Task: estimate the PBEsol+DMFT result for an iridium atom occupying an aluminum lattice site in chromium aluminum carbide MAX phase in P63/mmc (1 in 8).
Answer: largest long-lived d-shell local moment in the paramagnetic state 0.405 μB and largest unscreened (instantaneous) d-shell local moment 1.965 μB

Task: estimate the PBEsol+DMFT result for NbWMn4 in P-3m1.
Answer: largest long-lived d-shell local moment in the paramagnetic state 0.588 μB, largest unscreened (instantaneous) d-shell local moment 2.094 μB and quasiparticle mass enhancement factor m*/mb 1.440

Task: estimate the PBEsol+DMFT result for Pd substituting for Ca in K2NiF4-type Ca2SiO4 in I4/mmm (25% Pd).
Answer: largest long-lived d-shell local moment in the paramagnetic state 0.024 μB and largest unscreened (instantaneous) d-shell local moment 0.805 μB

Q: What does PBEsol+DMFT give for FeCoB2 in Amm2?
A: The largest long-lived d-shell local moment in the paramagnetic state is 0.526 μB, the largest unscreened (instantaneous) d-shell local moment is 1.763 μB and the quasiparticle mass enhancement factor m*/mb is 1.740.

Task: estimate the PBEsol+DMFT result for Zr2VAl3 in R-3m.
Answer: largest long-lived d-shell local moment in the paramagnetic state 0.923 μB and largest unscreened (instantaneous) d-shell local moment 2.139 μB

Q: What does PBEsol+DMFT give for a copper atom occupying a zinc lattice site (site 3 of 4) in Cd3Zn4O7 in Cm (1 in 12)?
A: The largest long-lived d-shell local moment in the paramagnetic state is 0.953 μB and the largest unscreened (instantaneous) d-shell local moment is 0.981 μB.

Task: estimate the PBEsol+DMFT result for a neutral niobium vacancy (next to 12 Fe and 4 Nb) in Nb3Fe7CoAl in P3m1 (36-atom cell) (remark: not the ground state).
Answer: largest long-lived d-shell local moment in the paramagnetic state 1.119 μB and largest unscreened (instantaneous) d-shell local moment 2.082 μB

Task: estimate the PBEsol+DMFT result for the (100) surface of ScCoBN in P4/nmm (4.9 Å film).
Answer: largest long-lived d-shell local moment in the paramagnetic state 0.404 μB, largest unscreened (instantaneous) d-shell local moment 1.485 μB and quasiparticle mass enhancement factor m*/mb 1.444